ωB97X-D3(BJ) gives gaseous YCp2(SH)⁺ (doublet, cation of: bis(cyclopentadienyl)(sulfanyl)yttrium) a highest Hirshfeld spin population on one cyclopentadienyl ligand of 0.34 and a Hirshfeld spin population on the sulfanyl ligand of 0.62.